Q: What does PET-OMat-S (machine-learned potential) give for HfSiGe2 in P-4m2?
A: The formation energy is 0.36 eV atom⁻¹.